Calculated properties

HfPd₃Al₂ [P-3m1, trigonal], (10-10) facet, t_film = 3.8 Å / r2SCAN / surface energy: 1.80 J/m²
GaAlBi2 [I-42d], (110) surface, 9.0 Å film / HSE12 / electron affinity: 3.49 eV